DFT results

formula, case, method, remark, s contribution to the local spin moment in the PAW sphere [electrons], l = 1 projected spin population in the atom's PAW augmentation sphere [electrons], d-orbital spin population in the atom's PAW sphere [electrons]
"InGaZnO₄ (amorphous, quench rate = 3 K/ps)", "Zn atom (neighbours O at 1.93, 1.98, 2.05 and 2.20 Å; nearest metal Ga at 2.78 Å; 1.87 Å from the defect) at an O vacancy (charge +1; the missing O was bonded to 1 In, 1 Ga and 2 Zn; nearest metals Zn at 1.9 Å, Ga at 2.0 Å, In at 2.5 Å, Zn at 2.9 Å and Ga at 3.7 Å)", LAK on r²SCAN geometries, a learned potential made the glass; this form is never the stable one in HSE06, 0.007, 0.013, 0.022